PBE run on ordered Zr0.25Ti0.75O2 (C222, no. 21), uniaxially strained by -1.6% along [001] finished: longest distance from Ti to its first shell of neighbours = 2.089 Å, mean transverse strain = 0.679 %
GLLB-SC run on CaZnSeTe (R3m, no. 160) finished: mean electron mass = 0.15 m_e
PBEsol run on Au3Ag5 (Pm), +2% uniaxial strain along [100] finished: lattice constant a = 6.992 Å, lattice constant b = 2.831 Å, lattice constant c = 6.819 Å, density = 13.93 g/cm³, mean distance to the nearest neighbour = 2.831 Å, shortest distance from Au to its first shell of neighbours = 2.831 Å
HSE06 run on YSc2Al3N6 (C2, no. 5) finished: computed band gap = 2.03 eV